Relaxed structures from a DFT study of the reaction SnH2* → SnH* + H* (decomposition of an adsorbed fragment; the group's H moves to a surface Ge atom that is bonded to its site) bridging neighbouring atoms of two dimers in one row (Si and Si) on otherwise clean Si0.5Ge0.5(001)-2×1, strained to the lattice of Si (−2.0%)

They can include metastable forms and reference structures, such as a clean host or a free molecule. Learned potentials proposed many of the starting structures, and made any amorphous part.

A slab (Ge56H34Si56Sn), relaxed in r2SCAN+rVV10 with the first 64 atoms held:
147
Lattice="15.3748 0 0 0 15.3748 0 0 0 25" pbc="T T F"
H 1.922 0.803 6.033
H 5.766 0.766 6
H 9.609 0.803 6.033
H 13.453 0.766 6
H 1.922 3.04 6.033
H 9.609 3.04 6.033
H 5.766 3.078 6
H 13.453 3.078 6
H 1.922 4.647 6.033
H 5.766 4.647 6.033
H 9.609 4.61 6
H 13.453 4.61 6
H 1.922 6.884 6.033
H 5.766 6.884 6.033
H 9.609 6.921 6
H 13.453 6.921 6
H 1.922 8.453 6
H 5.766 8.453 6
H 9.609 8.453 6
H 13.453 8.491 6.033
H 13.453 10.728 6.033
H 1.922 10.765 6
H 5.766 10.765 6
H 9.609 10.765 6
H 1.922 12.335 6.033
H 5.766 12.335 6.033
H 9.609 12.297 6
H 13.453 12.335 6.033
H 1.922 14.571 6.033
H 5.766 14.571 6.033
H 9.609 14.609 6
H 13.453 14.571 6.033
Si 1.922 1.922 7.018
Ge 5.766 1.922 7.018
Si 9.609 1.922 7.018
Ge 13.453 1.922 7.018
Si 1.922 5.766 7.018
Si 5.766 5.766 7.018
Ge 9.609 5.766 7.018
Ge 13.453 5.766 7.018
Ge 1.922 9.609 7.018
Ge 5.766 9.609 7.018
Ge 9.609 9.609 7.018
Si 13.453 9.609 7.018
Si 1.922 13.453 7.018
Si 5.766 13.453 7.018
Ge 9.609 13.453 7.018
Si 13.453 13.453 7.018
Si 0 1.922 8.424
Ge 3.844 1.922 8.424
Si 7.687 1.922 8.424
Ge 11.531 1.922 8.424
Ge 0 5.766 8.424
Si 3.844 5.766 8.424
Ge 7.687 5.766 8.424
Ge 11.531 5.766 8.424
Ge 0 9.609 8.424
Si 3.844 9.609 8.424
Si 7.687 9.609 8.424
Si 11.531 9.609 8.424
Ge 0 13.453 8.424
Ge 3.844 13.453 8.424
Si 7.687 13.453 8.424
Si 11.531 13.453 8.424
Si 15.31 0.025 9.821
Ge 7.682 3.818 9.845
Si 3.896 3.871 9.794
Ge 3.827 7.685 9.816
Ge 7.656 7.712 9.832
Ge 11.562 7.706 9.829
Si 15.357 7.688 9.822
Si 0.008 11.532 9.811
Ge 3.882 11.507 9.833
Si 7.691 11.532 9.757
Si 11.577 11.539 9.761
Si 7.668 15.37 9.801
Ge 15.321 3.82 9.851
Si 11.585 3.851 9.851
Ge 11.528 15.336 9.876
Ge 3.836 15.369 9.881
Si 9.633 11.561 11.026
Si 1.844 0.025 11.149
Ge 1.974 3.814 11.144
Si 1.875 7.716 11.148
Si 9.611 7.696 11.119
Si 1.917 11.509 11.124
Ge 9.656 3.841 11.222
Si 9.544 15.32 11.194
Si 13.447 0 11.312
Ge 5.756 3.85 11.328
Si 13.428 3.854 11.327
Ge 5.733 7.697 11.33
Ge 13.488 7.711 11.314
Ge 5.837 11.529 11.291
Ge 13.481 11.549 11.255
Ge 5.796 15.347 11.338
Si 9.671 9.648 12.314
Si 1.917 1.895 12.521
Si 9.584 1.856 12.534
Ge 1.914 5.785 12.541
Si 1.924 9.627 12.478
Ge 1.896 13.445 12.5
Si 9.534 13.366 12.504
Ge 9.636 5.847 12.598
Si 13.438 1.929 12.69
Si 13.497 9.646 12.742
Si 13.474 13.459 12.725
Ge 5.711 1.916 12.817
Ge 5.768 5.781 12.837
Ge 13.453 5.773 12.833
Ge 5.785 9.62 12.807
Ge 5.808 13.415 12.86
Si 7.949 9.63 13.822
Ge 11.421 9.693 13.912
Ge 0.04 1.882 14.04
Si 0.111 9.556 14.002
Si 3.706 9.702 14.04
Ge 11.435 13.164 13.976
Ge 7.776 1.761 14.129
Si 3.677 1.993 14.083
Ge 11.463 2.094 14.05
Si 0.09 5.936 14.132
Si 3.736 13.266 14.085
Si 0.033 13.575 14.079
Ge 3.758 5.637 14.218
Ge 7.776 5.944 14.239
Ge 11.435 6.013 14.215
Si 7.842 13.349 14.169
Si 0.949 3.911 14.849
Si 2.812 7.704 14.823
Si 0.95 11.576 14.783
Ge 2.847 15.303 14.885
Ge 10.509 15.312 14.856
Ge 8.763 3.84 14.991
Si 8.446 11.363 15.333
Si 8.512 7.965 15.394
Si 0.586 7.784 15.531
Si 11.049 3.927 15.633
Si 8.258 15.246 15.581
Ge 0.466 0.009 15.69
Ge 3.22 11.48 15.669
Ge 3.207 3.744 15.752
Ge 10.91 11.391 15.823
Ge 10.97 7.959 15.857
H 5.609 9.628 16.861
Sn 7.325 9.673 17.028
H 7.701 9.699 18.706

A slab (Ge56H34Si56Sn), relaxed in r2SCAN+rVV10 with the first 64 atoms held:
147
Lattice="15.3748 0 0 0 15.3748 0 0 0 25" pbc="T T F"
H 1.922 0.803 6.033
H 5.766 0.766 6
H 9.609 0.803 6.033
H 13.453 0.766 6
H 1.922 3.04 6.033
H 9.609 3.04 6.033
H 5.766 3.078 6
H 13.453 3.078 6
H 1.922 4.647 6.033
H 5.766 4.647 6.033
H 9.609 4.61 6
H 13.453 4.61 6
H 1.922 6.884 6.033
H 5.766 6.884 6.033
H 9.609 6.921 6
H 13.453 6.921 6
H 1.922 8.453 6
H 5.766 8.453 6
H 9.609 8.453 6
H 13.453 8.491 6.033
H 13.453 10.728 6.033
H 1.922 10.765 6
H 5.766 10.765 6
H 9.609 10.765 6
H 1.922 12.335 6.033
H 5.766 12.335 6.033
H 9.609 12.297 6
H 13.453 12.335 6.033
H 1.922 14.571 6.033
H 5.766 14.571 6.033
H 9.609 14.609 6
H 13.453 14.571 6.033
Si 1.922 1.922 7.018
Ge 5.766 1.922 7.018
Si 9.609 1.922 7.018
Ge 13.453 1.922 7.018
Si 1.922 5.766 7.018
Si 5.766 5.766 7.018
Ge 9.609 5.766 7.018
Ge 13.453 5.766 7.018
Ge 1.922 9.609 7.018
Ge 5.766 9.609 7.018
Ge 9.609 9.609 7.018
Si 13.453 9.609 7.018
Si 1.922 13.453 7.018
Si 5.766 13.453 7.018
Ge 9.609 13.453 7.018
Si 13.453 13.453 7.018
Si 0 1.922 8.424
Ge 3.844 1.922 8.424
Si 7.687 1.922 8.424
Ge 11.531 1.922 8.424
Ge 0 5.766 8.424
Si 3.844 5.766 8.424
Ge 7.687 5.766 8.424
Ge 11.531 5.766 8.424
Ge 0 9.609 8.424
Si 3.844 9.609 8.424
Si 7.687 9.609 8.424
Si 11.531 9.609 8.424
Ge 0 13.453 8.424
Ge 3.844 13.453 8.424
Si 7.687 13.453 8.424
Si 11.531 13.453 8.424
Si 7.693 0.001 9.789
Si 15.329 0.026 9.813
Si 11.56 3.849 9.837
Ge 15.297 3.812 9.836
Si 3.861 3.87 9.791
Si 0.021 7.687 9.819
Ge 3.879 7.684 9.807
Ge 7.705 7.711 9.844
Ge 11.6 7.705 9.832
Ge 3.834 11.507 9.834
Si 7.668 11.53 9.777
Si 11.544 11.541 9.765
Si 15.341 11.536 9.817
Ge 7.639 3.824 9.854
Ge 11.557 15.336 9.882
Ge 3.867 15.373 9.871
Si 1.877 0.03 11.121
Ge 1.929 3.811 11.141
Si 1.932 7.723 11.127
Si 1.866 11.515 11.136
Si 9.608 11.575 11.06
Ge 9.627 3.817 11.209
Si 9.669 7.71 11.152
Si 9.563 15.333 11.185
Ge 5.697 3.847 11.339
Si 13.403 3.801 11.297
Ge 5.782 7.688 11.334
Ge 13.534 7.713 11.316
Ge 5.78 11.542 11.289
Ge 13.434 11.561 11.267
Ge 5.832 15.367 11.318
Si 13.493 15.355 11.321
Si 9.679 9.659 12.365
Si 1.924 1.885 12.507
Si 9.593 1.859 12.546
Ge 1.916 5.796 12.509
Si 1.921 9.617 12.477
Si 9.571 13.406 12.518
Ge 1.88 13.473 12.488
Ge 9.553 5.834 12.607
Si 13.429 1.904 12.693
Ge 13.536 5.722 12.747
Si 13.515 9.642 12.718
Ge 5.714 1.908 12.82
Ge 5.773 5.772 12.847
Ge 5.75 9.629 12.785
Ge 5.769 13.443 12.829
Si 13.422 13.466 12.755
Si 7.899 9.642 13.818
Ge 0.045 2.03 14.021
Si 3.695 9.516 14.049
Si 0.111 9.708 14.002
Ge 11.497 9.865 13.975
Si 0.02 13.27 14.046
Si 3.672 1.775 14.076
Ge 11.465 1.786 14.076
Ge 7.779 1.957 14.148
Si 0.124 5.627 14.124
Si 7.792 13.308 14.134
Ge 11.385 13.406 14.056
Si 3.71 13.617 14.08
Ge 11.553 5.725 14.177
Ge 3.74 5.941 14.175
Ge 7.759 5.722 14.284
Si 0.959 7.691 14.794
Ge 2.81 3.836 14.913
Si 10.471 3.763 14.874
Ge 10.627 7.817 14.877
Ge 2.814 11.568 14.85
Ge 0.9 15.302 14.902
Si 8.751 15.295 14.887
Si 8.248 7.871 15.321
Si 8.527 11.369 15.278
Si 0.513 11.486 15.53
Si 0.511 3.822 15.606
Si 3.156 7.798 15.599
Ge 3.277 0.002 15.722
Ge 11.002 11.566 15.72
Ge 11.024 15.29 15.683
Ge 8.251 3.79 15.82
H 5.781 9.659 17.113
Sn 7.504 9.743 17.079
H 8.079 9.644 18.698

A slab (Ge56H36Si56Sn), relaxed in r2SCAN+rVV10 with the first 64 atoms held:
149
Lattice="15.3748 0 0 0 15.3748 0 0 0 25" pbc="T T F"
H 1.922 0.803 6.033
H 5.766 0.766 6
H 9.609 0.803 6.033
H 13.453 0.766 6
H 1.922 3.04 6.033
H 9.609 3.04 6.033
H 5.766 3.078 6
H 13.453 3.078 6
H 1.922 4.647 6.033
H 5.766 4.647 6.033
H 9.609 4.61 6
H 13.453 4.61 6
H 1.922 6.884 6.033
H 5.766 6.884 6.033
H 9.609 6.921 6
H 13.453 6.921 6
H 1.922 8.453 6
H 5.766 8.453 6
H 9.609 8.453 6
H 13.453 8.491 6.033
H 13.453 10.728 6.033
H 1.922 10.765 6
H 5.766 10.765 6
H 9.609 10.765 6
H 1.922 12.335 6.033
H 5.766 12.335 6.033
H 9.609 12.297 6
H 13.453 12.335 6.033
H 1.922 14.571 6.033
H 5.766 14.571 6.033
H 9.609 14.609 6
H 13.453 14.571 6.033
Si 1.922 1.922 7.018
Ge 5.766 1.922 7.018
Si 9.609 1.922 7.018
Ge 13.453 1.922 7.018
Si 1.922 5.766 7.018
Si 5.766 5.766 7.018
Ge 9.609 5.766 7.018
Ge 13.453 5.766 7.018
Ge 1.922 9.609 7.018
Ge 5.766 9.609 7.018
Ge 9.609 9.609 7.018
Si 13.453 9.609 7.018
Si 1.922 13.453 7.018
Si 5.766 13.453 7.018
Ge 9.609 13.453 7.018
Si 13.453 13.453 7.018
Si 0 1.922 8.424
Ge 3.844 1.922 8.424
Si 7.687 1.922 8.424
Ge 11.531 1.922 8.424
Ge 0 5.766 8.424
Si 3.844 5.766 8.424
Ge 7.687 5.766 8.424
Ge 11.531 5.766 8.424
Ge 0 9.609 8.424
Si 3.844 9.609 8.424
Si 7.687 9.609 8.424
Si 11.531 9.609 8.424
Ge 0 13.453 8.424
Ge 3.844 13.453 8.424
Si 7.687 13.453 8.424
Si 11.531 13.453 8.424
Si 7.69 0.001 9.784
Si 15.333 0.027 9.81
Ge 7.63 3.82 9.849
Si 11.547 3.846 9.842
Ge 15.285 3.813 9.84
Si 3.856 3.872 9.796
Si 0.022 7.686 9.819
Ge 3.881 7.684 9.808
Ge 7.707 7.709 9.842
Ge 11.6 7.705 9.833
Ge 3.838 11.507 9.833
Si 7.673 11.533 9.777
Si 11.547 11.542 9.761
Si 15.342 11.535 9.82
Ge 3.867 -0.001 9.87
Ge 11.559 15.337 9.879
Si 1.877 0.033 11.122
Ge 1.92 3.815 11.142
Si 1.934 7.721 11.128
Si 1.871 11.514 11.136
Si 9.617 11.559 11.06
Ge 9.605 3.818 11.206
Si 9.667 7.688 11.151
Si 9.561 15.341 11.175
Ge 5.832 0.001 11.317
Si 13.39 3.814 11.307
Ge 5.695 3.859 11.343
Ge 5.786 7.683 11.332
Ge 13.54 7.704 11.317
Ge 5.785 11.536 11.288
Ge 13.43 11.552 11.27
Si 13.498 15.367 11.314
Si 9.696 9.642 12.351
Si 1.92 1.887 12.508
Si 9.583 1.859 12.542
Ge 1.915 5.798 12.518
Si 1.928 9.617 12.476
Si 9.568 13.41 12.495
Ge 1.886 13.473 12.484
Ge 9.573 5.806 12.597
Si 13.424 1.91 12.694
Si 13.526 9.636 12.722
Si 13.454 13.47 12.737
Ge 5.711 1.918 12.819
Ge 13.507 5.729 12.775
Ge 5.765 9.622 12.783
Ge 5.76 13.447 12.818
Ge 5.795 5.782 12.863
Si 7.921 9.625 13.805
Ge 11.481 9.639 13.938
Ge 0.041 2.033 14.024
Si 3.706 9.514 14.048
Si 0.123 9.7 14.003
Si 0.035 13.271 14.05
Ge 11.406 13.551 14.014
Si 3.669 1.784 14.073
Ge 11.451 1.819 14.063
Si 0.114 5.63 14.13
Si 7.793 13.355 14.107
Si 3.711 13.624 14.082
Ge 7.768 2.003 14.156
Ge 11.494 5.802 14.16
Ge 3.75 5.945 14.177
Ge 7.796 5.755 14.29
Si 0.968 7.683 14.802
Ge 2.823 11.567 14.845
Ge 2.813 3.845 14.916
Si 10.517 3.813 14.898
Ge 0.904 15.31 14.902
Si 8.732 15.346 14.885
Si 8.356 7.892 15.318
Si 8.414 11.385 15.276
Ge 10.846 11.549 15.268
Ge 10.792 7.798 15.35
Si 0.524 11.482 15.529
Si 0.514 3.824 15.607
Si 3.165 7.8 15.605
Ge 3.281 0.01 15.722
Ge 11.014 15.35 15.706
Ge 8.279 3.819 15.826
H 11.433 11.502 16.687
H 11.409 7.884 16.754
H 5.803 9.713 17.139
Sn 7.524 9.68 17.087
H 8.123 9.715 18.698

A slab (Ge56H34Si56Sn), relaxed in r2SCAN+rVV10 with the first 64 atoms held:
147
Lattice="15.3748 0 0 0 15.3748 0 0 0 25" pbc="T T F"
H 1.922 0.803 6.033
H 5.766 0.766 6
H 9.609 0.803 6.033
H 13.453 0.766 6
H 1.922 3.04 6.033
H 9.609 3.04 6.033
H 5.766 3.078 6
H 13.453 3.078 6
H 1.922 4.647 6.033
H 5.766 4.647 6.033
H 9.609 4.61 6
H 13.453 4.61 6
H 1.922 6.884 6.033
H 5.766 6.884 6.033
H 9.609 6.921 6
H 13.453 6.921 6
H 1.922 8.453 6
H 5.766 8.453 6
H 9.609 8.453 6
H 13.453 8.491 6.033
H 13.453 10.728 6.033
H 1.922 10.765 6
H 5.766 10.765 6
H 9.609 10.765 6
H 1.922 12.335 6.033
H 5.766 12.335 6.033
H 9.609 12.297 6
H 13.453 12.335 6.033
H 1.922 14.571 6.033
H 5.766 14.571 6.033
H 9.609 14.609 6
H 13.453 14.571 6.033
Si 1.922 1.922 7.018
Ge 5.766 1.922 7.018
Si 9.609 1.922 7.018
Ge 13.453 1.922 7.018
Si 1.922 5.766 7.018
Si 5.766 5.766 7.018
Ge 9.609 5.766 7.018
Ge 13.453 5.766 7.018
Ge 1.922 9.609 7.018
Ge 5.766 9.609 7.018
Ge 9.609 9.609 7.018
Si 13.453 9.609 7.018
Si 1.922 13.453 7.018
Si 5.766 13.453 7.018
Ge 9.609 13.453 7.018
Si 13.453 13.453 7.018
Si 0 1.922 8.424
Ge 3.844 1.922 8.424
Si 7.687 1.922 8.424
Ge 11.531 1.922 8.424
Ge 0 5.766 8.424
Si 3.844 5.766 8.424
Ge 7.687 5.766 8.424
Ge 11.531 5.766 8.424
Ge 0 9.609 8.424
Si 3.844 9.609 8.424
Si 7.687 9.609 8.424
Si 11.531 9.609 8.424
Ge 0 13.453 8.424
Ge 3.844 13.453 8.424
Si 7.687 13.453 8.424
Si 11.531 13.453 8.424
Si 7.688 -0.001 9.783
Si 15.339 0.028 9.803
Ge 7.624 3.82 9.849
Si 11.539 3.845 9.847
Ge 15.276 3.814 9.842
Si 3.85 3.874 9.797
Si 0.027 7.685 9.817
Ge 3.884 7.683 9.808
Ge 11.608 7.706 9.837
Ge 3.839 11.506 9.83
Si 7.674 11.531 9.78
Si 11.55 11.542 9.758
Si 15.344 11.533 9.819
Ge 3.865 0.001 9.866
Ge 7.717 7.712 9.851
Ge 11.564 15.338 9.874
Si 1.877 0.034 11.121
Ge 1.913 3.817 11.142
Si 1.937 7.719 11.126
Si 1.873 11.512 11.134
Si 9.624 11.547 11.06
Ge 9.593 3.826 11.214
Si 9.682 7.679 11.167
Si 9.567 15.351 11.169
Ge 5.826 0.01 11.311
Si 13.506 0.002 11.301
Si 13.381 3.821 11.313
Ge 5.689 3.87 11.343
Ge 5.786 7.678 11.332
Ge 13.552 7.688 11.317
Ge 5.783 11.531 11.29
Ge 13.428 11.54 11.267
Si 9.69 9.645 12.376
Si 1.915 1.888 12.508
Si 9.577 1.857 12.546
Ge 1.911 5.799 12.522
Si 1.927 9.615 12.473
Si 9.546 13.405 12.482
Ge 1.885 13.472 12.478
Ge 9.576 5.805 12.63
Si 13.42 1.909 12.691
Si 13.52 9.625 12.717
Si 13.483 13.473 12.705
Ge 5.701 1.928 12.813
Ge 13.472 5.726 12.797
Ge 5.754 9.615 12.785
Ge 5.737 13.453 12.802
Ge 5.802 5.787 12.875
Si 7.903 9.615 13.818
Ge 0.034 2.036 14.024
Ge 11.514 9.394 13.999
Si 0.119 9.692 13.995
Si 0.041 13.272 14.047
Ge 11.446 13.616 13.986
Si 3.663 1.789 14.071
Ge 11.447 1.833 14.059
Si 0.099 5.63 14.125
Si 3.698 9.509 14.05
Si 7.767 13.384 14.081
Si 3.701 13.625 14.082
Ge 7.747 2.049 14.16
Ge 3.749 5.95 14.179
Ge 11.482 5.908 14.215
Ge 7.793 5.802 14.315
Si 0.962 7.676 14.802
Ge 10.705 11.488 14.804
Ge 2.817 11.565 14.842
Si 8.688 0.009 14.861
Ge 2.808 3.85 14.914
Si 10.555 3.866 14.863
Ge 0.902 15.315 14.901
Si 8.48 7.909 15.313
Si 8.332 11.413 15.273
Si 0.516 11.476 15.521
Si 0.509 3.828 15.604
Si 3.159 7.799 15.61
Ge 3.278 0.014 15.721
Ge 10.972 15.371 15.708
Ge 8.319 3.85 15.813
Ge 10.957 7.774 15.797
Sn 7.537 9.628 17.087
H 5.819 9.779 17.135
H 8.132 9.793 18.693

A slab (Ge56H34Si56Sn), relaxed in r2SCAN+rVV10 with the first 64 atoms held:
147
Lattice="15.3748 0 0 0 15.3748 0 0 0 25" pbc="T T F"
H 1.922 0.803 6.033
H 5.766 0.766 6
H 9.609 0.803 6.033
H 13.453 0.766 6
H 1.922 3.04 6.033
H 9.609 3.04 6.033
H 5.766 3.078 6
H 13.453 3.078 6
H 1.922 4.647 6.033
H 5.766 4.647 6.033
H 9.609 4.61 6
H 13.453 4.61 6
H 1.922 6.884 6.033
H 5.766 6.884 6.033
H 9.609 6.921 6
H 13.453 6.921 6
H 1.922 8.453 6
H 5.766 8.453 6
H 9.609 8.453 6
H 13.453 8.491 6.033
H 13.453 10.728 6.033
H 1.922 10.765 6
H 5.766 10.765 6
H 9.609 10.765 6
H 1.922 12.335 6.033
H 5.766 12.335 6.033
H 9.609 12.297 6
H 13.453 12.335 6.033
H 1.922 14.571 6.033
H 5.766 14.571 6.033
H 9.609 14.609 6
H 13.453 14.571 6.033
Si 1.922 1.922 7.018
Ge 5.766 1.922 7.018
Si 9.609 1.922 7.018
Ge 13.453 1.922 7.018
Si 1.922 5.766 7.018
Si 5.766 5.766 7.018
Ge 9.609 5.766 7.018
Ge 13.453 5.766 7.018
Ge 1.922 9.609 7.018
Ge 5.766 9.609 7.018
Ge 9.609 9.609 7.018
Si 13.453 9.609 7.018
Si 1.922 13.453 7.018
Si 5.766 13.453 7.018
Ge 9.609 13.453 7.018
Si 13.453 13.453 7.018
Si 0 1.922 8.424
Ge 3.844 1.922 8.424
Si 7.687 1.922 8.424
Ge 11.531 1.922 8.424
Ge 0 5.766 8.424
Si 3.844 5.766 8.424
Ge 7.687 5.766 8.424
Ge 11.531 5.766 8.424
Ge 0 9.609 8.424
Si 3.844 9.609 8.424
Si 7.687 9.609 8.424
Si 11.531 9.609 8.424
Ge 0 13.453 8.424
Ge 3.844 13.453 8.424
Si 7.687 13.453 8.424
Si 11.531 13.453 8.424
Si 7.689 0 9.783
Si 15.335 0.027 9.808
Ge 7.627 3.82 9.847
Si 11.546 3.847 9.842
Ge 15.286 3.813 9.838
Si 3.855 3.872 9.795
Si 0.023 7.686 9.818
Ge 3.881 7.683 9.807
Ge 7.711 7.71 9.847
Ge 11.6 7.705 9.836
Ge 3.838 11.508 9.831
Si 7.675 11.533 9.781
Si 11.547 11.541 9.763
Si 15.343 11.536 9.819
Ge 3.865 0 9.869
Ge 11.558 15.336 9.879
Si 1.877 0.032 11.122
Ge 1.92 3.814 11.142
Si 1.934 7.72 11.128
Si 1.872 11.514 11.135
Si 9.62 11.555 11.069
Ge 9.602 3.819 11.205
Si 9.673 7.684 11.163
Si 9.56 15.338 11.175
Ge 5.829 0.003 11.314
Si 13.391 3.813 11.303
Ge 5.692 3.859 11.341
Ge 5.784 7.681 11.332
Ge 13.542 7.702 11.316
Ge 5.783 11.539 11.288
Ge 13.431 11.552 11.269
Si 13.5 15.37 11.31
Si 9.685 9.639 12.368
Si 1.92 1.887 12.508
Si 9.582 1.858 12.535
Ge 1.915 5.798 12.518
Si 1.927 9.617 12.475
Si 9.561 13.405 12.503
Ge 1.886 13.472 12.483
Ge 9.562 5.807 12.614
Si 13.426 1.91 12.691
Si 13.529 9.635 12.72
Si 13.461 13.473 12.731
Ge 5.71 1.918 12.818
Ge 13.512 5.726 12.771
Ge 5.753 9.623 12.779
Ge 5.756 13.451 12.817
Ge 5.791 5.779 12.863
Si 7.9 9.622 13.809
Ge 0.04 2.034 14.024
Si 3.7 9.514 14.048
Ge 11.497 9.633 13.954
Si 0.123 9.701 14.002
Si 0.037 13.272 14.049
Ge 11.419 13.579 14.008
Si 3.669 1.784 14.073
Ge 11.45 1.828 14.051
Si 0.115 5.629 14.129
Si 7.783 13.354 14.113
Si 3.708 13.624 14.083
Ge 7.768 2.004 14.151
Ge 11.51 5.806 14.166
Ge 3.748 5.946 14.177
Ge 7.781 5.749 14.3
Si 0.966 7.683 14.801
Ge 2.82 11.568 14.847
Ge 2.811 3.845 14.915
Si 10.522 3.822 14.884
Ge 0.903 15.311 14.903
Si 8.731 15.347 14.877
Ge 10.839 11.565 15.248
Si 8.333 7.888 15.315
Si 8.396 11.383 15.275
Ge 10.789 7.79 15.367
Si 0.52 11.482 15.529
Si 0.512 3.824 15.608
Si 3.163 7.8 15.605
Ge 3.279 0.011 15.722
Ge 11.013 15.368 15.699
Ge 8.287 3.813 15.828
H 5.786 9.721 17.146
Sn 7.508 9.677 17.088
H 8.112 9.713 18.697

A slab (Ge56H36Si56Sn), relaxed in r2SCAN+rVV10 with the first 64 atoms held:
149
Lattice="15.3748 0 0 0 15.3748 0 0 0 25" pbc="T T F"
H 1.922 0.803 6.033
H 5.766 0.766 6
H 9.609 0.803 6.033
H 13.453 0.766 6
H 1.922 3.04 6.033
H 9.609 3.04 6.033
H 5.766 3.078 6
H 13.453 3.078 6
H 1.922 4.647 6.033
H 5.766 4.647 6.033
H 9.609 4.61 6
H 13.453 4.61 6
H 1.922 6.884 6.033
H 5.766 6.884 6.033
H 9.609 6.921 6
H 13.453 6.921 6
H 1.922 8.453 6
H 5.766 8.453 6
H 9.609 8.453 6
H 13.453 8.491 6.033
H 13.453 10.728 6.033
H 1.922 10.765 6
H 5.766 10.765 6
H 9.609 10.765 6
H 1.922 12.335 6.033
H 5.766 12.335 6.033
H 9.609 12.297 6
H 13.453 12.335 6.033
H 1.922 14.571 6.033
H 5.766 14.571 6.033
H 9.609 14.609 6
H 13.453 14.571 6.033
Si 1.922 1.922 7.018
Ge 5.766 1.922 7.018
Si 9.609 1.922 7.018
Ge 13.453 1.922 7.018
Si 1.922 5.766 7.018
Si 5.766 5.766 7.018
Ge 9.609 5.766 7.018
Ge 13.453 5.766 7.018
Ge 1.922 9.609 7.018
Ge 5.766 9.609 7.018
Ge 9.609 9.609 7.018
Si 13.453 9.609 7.018
Si 1.922 13.453 7.018
Si 5.766 13.453 7.018
Ge 9.609 13.453 7.018
Si 13.453 13.453 7.018
Si 0 1.922 8.424
Ge 3.844 1.922 8.424
Si 7.687 1.922 8.424
Ge 11.531 1.922 8.424
Ge 0 5.766 8.424
Si 3.844 5.766 8.424
Ge 7.687 5.766 8.424
Ge 11.531 5.766 8.424
Ge 0 9.609 8.424
Si 3.844 9.609 8.424
Si 7.687 9.609 8.424
Si 11.531 9.609 8.424
Ge 0 13.453 8.424
Ge 3.844 13.453 8.424
Si 7.687 13.453 8.424
Si 11.531 13.453 8.424
Si 7.69 0.001 9.784
Si 15.334 0.027 9.81
Ge 7.629 3.82 9.849
Si 11.547 3.846 9.842
Ge 15.285 3.814 9.84
Si 3.855 3.872 9.795
Si 0.023 7.686 9.82
Ge 3.88 7.684 9.809
Ge 7.707 7.709 9.842
Ge 11.602 7.705 9.833
Ge 3.838 11.507 9.832
Si 7.674 11.533 9.778
Si 11.548 11.542 9.761
Si 15.343 11.536 9.82
Ge 3.866 -0.001 9.87
Ge 11.56 15.337 9.879
Si 1.878 0.031 11.123
Ge 1.92 3.815 11.142
Si 1.934 7.72 11.131
Si 9.668 7.69 11.148
Si 1.871 11.513 11.136
Si 9.617 11.56 11.06
Ge 9.604 3.819 11.206
Si 9.562 15.342 11.175
Ge 5.831 0 11.315
Si 13.39 3.813 11.307
Ge 5.694 3.86 11.343
Ge 5.785 7.682 11.33
Ge 13.541 7.703 11.318
Ge 5.785 11.536 11.288
Ge 13.431 11.552 11.27
Si 13.499 15.366 11.315
Si 9.698 9.643 12.35
Si 1.92 1.887 12.508
Si 9.585 1.86 12.541
Ge 1.918 5.796 12.522
Si 1.929 9.617 12.477
Si 9.568 13.412 12.495
Ge 1.888 13.471 12.486
Ge 9.575 5.809 12.594
Si 13.426 1.909 12.696
Si 13.526 9.636 12.721
Si 13.456 13.469 12.738
Ge 5.711 1.918 12.817
Ge 13.506 5.727 12.776
Ge 5.765 9.621 12.78
Ge 5.758 13.446 12.817
Ge 5.794 5.783 12.863
Si 7.923 9.625 13.803
Ge 11.482 9.637 13.939
Ge 0.042 2.034 14.026
Si 3.706 9.516 14.049
Si 0.122 9.702 14.004
Ge 11.407 13.55 14.014
Si 3.67 1.784 14.072
Ge 11.452 1.818 14.064
Si 0.113 5.627 14.131
Si 0.037 13.269 14.051
Si 7.79 13.354 14.105
Si 3.712 13.62 14.086
Ge 7.767 2.002 14.154
Ge 11.492 5.8 14.16
Ge 3.753 5.951 14.185
Ge 7.799 5.756 14.285
Si 0.962 7.682 14.8
Ge 2.818 3.847 14.915
Si 10.516 3.81 14.899
Ge 2.824 11.566 14.851
Ge 0.905 15.309 14.902
Si 8.73 15.345 14.882
Si 8.35 7.891 15.319
Si 8.411 11.386 15.275
Ge 10.843 11.548 15.268
Ge 10.788 7.797 15.351
Si 0.524 11.481 15.532
Si 0.518 3.824 15.612
Si 3.156 7.805 15.606
Ge 3.282 0.011 15.721
Ge 11.012 15.348 15.705
Ge 8.276 3.819 15.821
H 11.43 11.502 16.687
H 11.41 7.883 16.754
H 5.768 9.721 17.083
Sn 7.492 9.683 17.075
H 8.043 9.717 18.701
